Relaxed structures from a DFT study of Ge at the coincidence interface of Cu(111) with N-terminated WC-type TaN(0001)

They can include metastable forms and reference structures, such as a clean host or a free molecule. Learned potentials proposed many of the starting structures, and made any amorphous part.

A slab (Cu83GeN36Ta27), relaxed in r2SCAN with the first 30 atoms held:
147
Lattice="7.5849 4.3791 0 -7.5849 4.3791 0 0 0 35.15" pbc="T T F"
Ta 0.838 1.462 13.418
Ta -1.683 2.925 13.418
Ta 3.374 2.925 13.418
Ta -4.218 4.389 13.418
Ta 0.839 4.39 13.418
Ta 5.895 4.39 13.418
Ta -1.69 5.841 13.418
Ta 3.366 5.841 13.418
Ta 0.846 7.304 13.418
N -3.373 2.926 14.565
N 1.684 2.925 14.565
N -0.845 7.305 14.565
N -0.845 1.466 14.683
N -5.901 4.385 14.675
N -0.845 4.385 14.675
N 4.212 4.385 14.675
N -3.373 5.845 14.683
N 1.684 5.845 14.683
Cu 0.448 0.782 16.236
Cu -0.899 2.927 16.236
Cu 4.157 2.927 16.236
Cu -4.612 5.067 16.236
Cu 0.445 5.067 16.236
Cu 5.502 5.067 16.236
Cu -2.08 5.161 16.236
Cu 2.977 5.161 16.236
Cu 1.629 7.306 16.236
Cu -3.373 2.926 16.441
Cu 1.684 2.925 16.441
Cu -0.845 7.305 16.441
N -0.844 1.464 6.496
N -3.372 2.924 6.496
N 1.685 2.924 6.496
N -5.9 4.383 6.496
N -0.844 4.383 6.496
N 4.213 4.383 6.496
N -3.372 5.843 6.496
N 1.685 5.843 6.496
N -0.844 7.303 6.496
Ta 0.84 1.466 7.539
Ta -1.688 2.926 7.539
Ta 3.369 2.926 7.539
Ta -4.216 4.386 7.539
Ta 0.84 4.386 7.539
Ta 5.897 4.386 7.539
Ta -1.688 5.846 7.539
Ta 3.369 5.846 7.539
Ta 0.84 7.305 7.539
N -0.845 1.466 9.103
N -3.373 2.926 9.104
N 1.683 2.926 9.104
N -5.902 4.386 9.103
N -0.845 4.386 9.103
N 4.212 4.386 9.103
N -3.373 5.845 9.103
N 1.683 5.845 9.103
N -0.845 7.305 9.104
Ta 0.841 1.466 10.509
Ta -1.688 2.925 10.509
Ta 3.369 2.925 10.509
Ta -4.216 4.385 10.509
Ta 0.841 4.385 10.509
Ta 5.898 4.385 10.509
Ta -1.687 5.845 10.509
Ta 3.369 5.845 10.509
Ta 0.841 7.305 10.509
N -0.845 1.466 11.931
N -3.373 2.925 11.925
N 1.684 2.925 11.926
N -5.901 4.385 11.931
N -0.844 4.385 11.931
N 4.212 4.385 11.931
N -3.373 5.845 11.931
N 1.683 5.845 11.931
N -0.845 7.305 11.925
Cu -5.901 4.383 18.299
Cu -0.846 4.386 18.299
Cu 4.213 4.386 18.3
Cu -2.102 2.176 18.366
Cu 0.399 2.2 18.367
Cu 2.954 2.175 18.367
Cu -3.359 4.401 18.365
Cu 1.699 4.402 18.367
Cu 6.756 4.402 18.366
Cu -2.131 6.58 18.365
Cu 0.425 6.554 18.365
Cu 2.927 6.579 18.365
Cu -0.846 1.466 20.434
Cu 1.68 1.456 20.409
Cu -4.641 3.658 20.413
Cu -2.105 3.658 20.413
Cu 0.413 3.662 20.409
Cu 2.957 3.658 20.409
Cu 5.474 3.661 20.412
Cu -3.373 5.845 20.435
Cu -0.85 5.839 20.413
Cu 1.683 5.846 20.435
Cu 4.21 5.84 20.412
Cu 0.426 8.033 20.413
Cu 0.423 0.735 22.484
Cu -3.369 2.928 22.481
Cu -0.843 2.931 22.483
Cu 1.688 2.928 22.463
Cu 4.218 2.931 22.484
Cu -4.636 5.114 22.485
Cu -2.106 5.117 22.491
Cu 0.418 5.118 22.484
Cu 2.954 5.118 22.484
Cu 5.479 5.117 22.491
Cu -0.841 7.307 22.48
Cu 1.687 7.308 22.491
Cu 0.418 2.196 24.535
Cu 2.947 2.195 24.535
Cu 1.682 4.386 24.535
Cu -2.112 2.198 24.555
Cu -5.903 4.386 24.556
Cu -3.375 4.384 24.555
Cu -0.846 4.385 24.556
Cu 4.21 4.385 24.556
Cu 6.74 4.383 24.555
Cu -2.108 6.576 24.555
Cu 0.417 6.575 24.555
Cu 2.948 6.577 24.555
Cu -0.844 1.468 26.605
Cu 1.685 1.48 26.604
Cu -4.636 3.664 26.62
Cu -2.101 3.654 26.619
Cu 0.431 3.652 26.604
Cu 2.938 3.651 26.602
Cu 5.47 3.655 26.618
Cu -3.371 5.846 26.606
Cu -0.838 5.844 26.62
Cu 1.684 5.849 26.606
Cu 4.207 5.843 26.618
Cu 0.421 8.044 26.619
Cu -2.108 5.118 28.65
Cu 5.479 5.119 28.649
Cu 1.685 7.307 28.65
Cu 0.42 0.738 28.67
Cu -3.372 2.929 28.655
Cu -0.845 2.928 28.67
Cu 4.215 2.927 28.669
Cu -4.633 5.117 28.672
Cu 0.422 5.12 28.672
Cu 2.949 5.12 28.669
Cu -0.843 7.307 28.655
Ge 1.685 2.928 28.865
